DFT results

HISS run on tetragonal Pd5SiSn (space group P4/mmm, tetragonal) finished: density of states within about 0.4 eV of the Fermi level = 0.156 states/eV per atom
LDA run on cubic F3HLi4 (space group Pm-3m, cubic), substitutional O impurity at the F site, substituted fraction x = 1/12 (remark: doubtful: it includes the strain energy of another functional's geometry) finished: substitution energy = 3.92 eV